La3NPSb [P21/m], (001) surface, 9.2 Å film by r2SCAN meta-GGA -> γ_surf 0.65 J/m^2